According to r2SCAN+rVV10, HfSe2S in P21/m has a free path beyond which half of the heat is carried at 300 K by the Boltzmann equation in r2SCAN of 5.8 nm, a mean lattice thermal conductivity with one isotope of each element at 300 K by the Boltzmann equation in r2SCAN of 2.08 W/(m K), a share of the heat-carrying phonons' scattering that is by four-phonon collisions at 300 K by the Boltzmann equation in r2SCAN of 21.9 % and a lattice thermal conductivity in its best direction at 300 K by the Boltzmann equation in r2SCAN of 3.65 W/(m K).
At the DFT-r2SCAN level, Si2Se in Cmcm shows a Debye mean of the sound speeds of 2.47 km/s, a highest sound speed in any direction of 6.93 km/s, a lowest sound speed in any direction of 1.46 km/s, an acoustic impedance of a polycrystal of 13.4 MRayl and a least lattice thermal conductivity at 300 K by Cahill's model of 0.60 W/(m K).
According to DFT-r2SCAN, Pd8In2Sb(113) surface in P4/mmm has a surface energy of 1.22 J/m2.
According to DFT-r2SCAN, Na2AuP in Cmcm has a lattice thermal conductivity along a at 300 K by the Boltzmann equation in r2SCAN of 1.36 W/(m K), a lattice thermal conductivity along b at 300 K by the Boltzmann equation in r2SCAN of 1.18 W/(m K), a lattice thermal conductivity along c at 300 K by the Boltzmann equation in r2SCAN of 1.41 W/(m K), a free path beyond which half of the heat is carried at 300 K by the Boltzmann equation in r2SCAN of 4.9 nm, a mean lattice thermal conductivity with one isotope of each element at 300 K by the Boltzmann equation in r2SCAN of 1.32 W/(m K) and a share of the heat-carrying phonons' scattering that is by four-phonon collisions at 300 K by the Boltzmann equation in r2SCAN of 21.0 %.
At the r2SCAN with the gap of HSE06, with independent particles level, beta-Si3N4 in P63/m shows a film's extinction coefficient k at 193 nm of 0.01 and a film's refractive index n at 193 nm of 2.36.
According to DFT-r2SCAN, the (331) surface of C15 ZrFe2 in Fd-3m has a surface energy of 2.50 J/m2.
According to DFT-r2SCAN, Fe4CoGe in P4/mmm has a bulk modulus of 161 GPa.
At the DFT-r2SCAN level, CdTi2O5 in Cmcm shows a static dielectric constant of 10.2.
At the DFT-r2SCAN level, Heusler ScPd2Al in Fm-3m shows a density of 7.37 g/cm³, an energy above competing phases of -36 meV/atom and a states at Fermi level of 0.47 per eV per atom.
According to time-dependent r2SCAN, Zr4C3N in R-3m has a main peak of electron energy loss by TDDFT of 21.4 eV.
At the r2SCAN+rVV10, from the elastic constants level, chalcopyrite AGSe in I-42d shows a longitudinal sound speed of a polycrystal of 3.75 km/s, a shear sound speed of a polycrystal of 1.62 km/s and a Debye temperature from the elastic constants of 186 K. When it is measured, the Debye temperature is 156 K (chalcopyrite).
At the Meep, on r2SCAN+U with the gap of HSE06 level, Mg8V5O16 in P1 shows a wire-grid extinction ratio at 365 nm of 0.6 dB and a wire-grid transmittance at 365 nm of 93 %.
According to an optimally tuned hybrid (PBE-based, with a spin-orbit correction), Bi2TiO5 in Cmc21 has a computed excess of the least direct gap over the band gap, by the optimally tuned hybrid of 0.02 eV.
According to r2SCAN+rVV10, La3In4Ge(112) surface in I4/mcm has a work function of 3.77 eV.
At the DFT-HSE06 level, La2MoO6 in I-42m shows a formation energy of -2.94 eV/atom.
At the Eliashberg theory (on r2SCAN's linear response, with PBEsol's spin-orbit correction) level, Sc4Bi3Se in Cmmm shows a Sommerfeld coefficient γ in r2SCAN, with any correction for spin-orbit coupling of 8.96 mJ/(mol K²), a superconducting temperature by anisotropic Eliashberg theory in r2SCAN, with any correction for spin-orbit coupling of 0.0 K, an electron-phonon coupling λ of 0.26, a superconducting temperature by isotropic Eliashberg theory of 0.0 K, a product of λ and the phonons' mean square energy in r2SCAN, with any correction for spin-orbit coupling of 84 meV² and a logarithmic mean energy of the phonons that couple in r2SCAN, with any correction for spin-orbit coupling of 15.5 meV.
According to r2SCAN, of the electrons alone, at long wavelengths, orthorhombic SZO in Pnma has a birefringence of 0.009 and a refractive index of 2.061.
At the strained cells' levels (r2SCAN, without spin-orbit coupling) level, trigonal yttrium oxysulphide shows a holes' deformation potential of 4.0 eV.
According to DFT-r2SCAN, SrNi3Ge2(0001) surface in P6_3/mmc (no spin) has a work function of 2.48 eV.
According to Boltzmann equation in r2SCAN+D4, BiSe2 in C2/m has a share of the lattice thermal conductivity that is tunnelling between modes at 300 K by the Boltzmann equation in r2SCAN of 10.97 %, a mean lattice thermal conductivity at 300 K by the Boltzmann equation in r2SCAN of 1.22 W/(m K), a mean width of the phonons, as a share of their frequency, in r2SCAN with dispersion forces at 300 K of 3.9 %, a lattice thermal conductivity in r2SCAN with dispersion forces at 300 K in the worst direction of 0.482 W/(m K) and a ratio of the best direction's lattice thermal conductivity to the worst's at 300 K by the Boltzmann equation in r2SCAN of 4.27.
According to DFT-r2SCAN, LaGa2Al2(112) surface in I4/mmm has a work function of 3.91 eV.
According to DFT-r2SCAN, Mo3S4 in R-3 has a width of the hyperbolic range of photon energy of 0.00 eV, a chroma C* of 1, a lightness L* of 70.2, a redness a* of 1, a yellowness b* of -1 and a least plasma energy over polarisations of 1.62 eV.
According to DFT-HSE06, BaZr(BO3)2 in R-3c has a formation energy of -3.07 eV/atom.
According to DFT-PBEsol, MnNiAl2 in P4/mmm has a mean spin polarisation of a current that phonons alone scatter of 51 %, a largest spin polarisation along any direction of a current that phonons alone scatter of 62 %, a size of the mean spin polarisation of a current that phonons alone scatter of 51 % and a phonon-limited resistivity at 300 K along the best direction of 6.56 μΩ cm.